Simulation summary

Formula, System, Functional, Remark, Result
"O-vacancy defect near the SiO2/Si0.25Ge0.75(001) interface, Si0.25Ge0.75 strain-free", "1.4 Å into the amorphous SiO2 from interface 1, total charge 0, reaction: Si-Si + H2 → Si-H + H-Si", HISS + transition-state theory with a kT/h prefactor, one path at one site in one model; the reactants have a lower arrangement; not checked against measurements, log10(kf/s⁻¹) with zero-point energy correction at 125 °C -22.8; log10(kf/s⁻¹) with zero-point energy correction at 400 °C -8.0
"O vacancy near the interface between monoclinic HfO2(001) and amorphous SiO2, HfO2 on top", "0.8 Å into the monoclinic HfO2 from interface 2, total charge +2, reaction: H in the O vacancy + H on a nearby anion → the vacancy + H2", HISS + transition-state theory with a kT/h prefactor, one path at one site in one model; not checked against measurements, log10(kf/s⁻¹) with zero-point energy correction at 125 °C -3.5; log10(kf/s⁻¹) with zero-point energy correction at 400 °C 3.4
a Si dangling bond (backed by three C) near the interface of SiO2 on the polar faces of 4H-SiC (model 3), "0.6 Å into the 4H-SiC from interface 1, the Si face, (0001), of 4H-SiC against SiO2, total charge 0, reaction: Si-H → bare Si + H on a nearby anion", RPBE + transition-state theory with a kT/h prefactor, one path at one site in one model; the same calculation in HSE06 missed its lab check, log10(kf/s⁻¹) with zero-point energy correction at 125 °C -24.7; log10(kf/s⁻¹) with zero-point energy correction at 400 °C -9.1
near-interface Hf-O bond in amorphous HfO2 on 1L MoS2, "1.6 Å into the amorphous HfO2 from interface 1, total charge 0, reaction: Hf-O + H2 → Hf-H + H-O", HISS + transition-state theory with a kT/h prefactor, one path at one site in one model; not checked against measurements, "log10(kf/s⁻¹) with zero-point energy correction at 125 °C 6.7; log10(kf/s⁻¹) with zero-point energy correction at 400 °C 9.5; log10 of the backward rate constant in s⁻¹, including ZPE correction, at 125 °C 9.9; log10 of the backward rate constant in s⁻¹, including ZPE correction, at 400 °C 11.4"
Si dangling bond (two Si and one O back bonds) near the interface of Al-doped HfO2/SiO2/Si(001), "0.4 Å into the Si from interface 4, the lower (001) face of Si against SiO2, total charge 0, reaction: Si• + H2 → Si-H + H", RPBE + transition-state theory with a kT/h prefactor, "one path at one site in one model; the released atom ends up bonded, not free; an end point may not be fully relaxed; more than one step, with one saddle converged; the path dips below its start; the reactants have a lower arrangement; the same calculation in HSE06 missed its lab check", log10(kf/s⁻¹) with zero-point energy correction at 125 °C 4.1; log10(kf/s⁻¹) with zero-point energy correction at 400 °C 7.9
SiO2 on Si0.75Ge0.25(110) strained to Si, "Si dangling bond (backed by three Si, a centre of the Pb family) near the interface, 0.7 Å into the Si0.75Ge0.25 from interface 2, total charge 0, reaction: Si-H + HF → Si-F + H2", r2SCAN+rVV10 + transition-state theory with a kT/h prefactor, one path at one site in one model; an end point may not be fully relaxed; not checked against measurements, log10(kf/s⁻¹) with zero-point energy correction at 125 °C -2.2; log10(kf/s⁻¹) with zero-point energy correction at 400 °C 4.2
SiO2 on (001)-oriented Si, "Si dangling bond (backed by three Si, a centre of the Pb family) near the interface, 0.9 Å into the Si from interface 1, total charge 0, reaction: Si-H + H2O → Si-OH + H2", HSE06 + transition-state theory with a kT/h prefactor, one path at one site in one model; the reactants have a lower arrangement; not checked against measurements, log10(kf/s⁻¹) with zero-point energy correction at 125 °C -2.3; log10(kf/s⁻¹) with zero-point energy correction at 400 °C 4.2
Ge dangling-bond center with three Ge-O back bonds near the interface of nitrided GeO2 on (001)-oriented Ge, "5.1 Å into the amorphous GeO2 from interface 1, total charge 0, reaction: Ge• + HCl → Ge-Cl + H", HISS + transition-state theory with a kT/h prefactor, "one path at one site in one model; the released atom ends up bonded, not free; not checked against measurements", "log10(kf/s⁻¹) with zero-point energy correction at 125 °C 3.1; log10(kf/s⁻¹) with zero-point energy correction at 400 °C 7.4; log10 of the backward rate constant in s⁻¹, including ZPE correction, at 125 °C -1.7; log10 of the backward rate constant in s⁻¹, including ZPE correction, at 400 °C 4.5"
V_O near the a-Hf0.5Zr0.5O2/a-SiO2 interface, "0.8 Å into the amorphous SiO2 from interface 1, total charge +1, reaction: H in the O vacancy → the vacancy + H on a nearby anion", HISS + transition-state theory with a kT/h prefactor, one path at one site in one model; not checked against measurements, "log10(kf/s⁻¹) with zero-point energy correction at 125 °C -1.7; log10(kf/s⁻¹) with zero-point energy correction at 400 °C 4.5; log10 of the backward rate constant in s⁻¹, including ZPE correction, at 125 °C -9.7; log10 of the backward rate constant in s⁻¹, including ZPE correction, at 400 °C -0.2"
"threefold-coordinated Ga atom with one dangling bond and three As neighbours, near the interface between Al2O3 and In0.5Ga0.5As(110)", "1.2 Å into the In0.5Ga0.5As from interface 1, the upper (110) face of In0.5Ga0.5As against Al2O3, total charge 0, reaction: Ga• + H2 → Ga-H + H", r2SCAN+rVV10 + transition-state theory with a kT/h prefactor, "one path at one site in one model; the released atom ends up bonded, not free; not checked against measurements", log10(kf/s⁻¹) with zero-point energy correction at 125 °C 7.1; log10(kf/s⁻¹) with zero-point energy correction at 400 °C 9.7
threefold-coordinated N with a dangling bond (bonded to three Ga) near SiO2/GaN interfaces on polar GaN faces, "0.8 Å into the GaN from interface 2, the N face, (000-1), of GaN against SiO2, total charge 0, reaction: N-H + H′2 → N-H′ + HH′", HISS + transition-state theory with a kT/h prefactor, one path at one site in one model; not checked against measurements, "log10(kf/s⁻¹) with zero-point energy correction at 125 °C -17.9; log10(kf/s⁻¹) with zero-point energy correction at 400 °C -5.1; log10 of the backward rate constant in s⁻¹, including ZPE correction, at 125 °C -17.8; log10 of the backward rate constant in s⁻¹, including ZPE correction, at 400 °C -5.0"